DFT results

Crystal & Space group & Functional & E(³T_2) of Ni²⁺ [eV] & Position of the ³A_2(³F) → ³T_1(³F) band of Ni²⁺ [eV] & Ni(II) ³T1(P) d–d band energy [eV] \\
\hline
β-Mg2SiO4 & - & NEVPT2 & 1.16 & 1.95 & 3.54 \\
farringtonite Mg3(PO4)2 & P21/c & NEVPT2 & 0.87 & 1.51 & 3.17 \\
double perovskite La2MgZrO6 & - & NEVPT2 & 1.03 & 1.75 & 3.34 \\
ilmenite-type ZnTiO3 & R-3 & NEVPT2 & 0.98 & 1.66 & 3.27 \\
langbeinite-type Cs2Mg2Mo3O12 & - & NEVPT2 & 0.96 & 1.63 & 3.27 \\